{"compound": "RuOF3", "space_group": "P212121", "method": "r2SCAN meta-GGA", "elastic constant (C44) [GPa]": 44.7, "elastic constant (C55) [GPa]": 54.7, "elastic constant (C66) [GPa]": 35.3}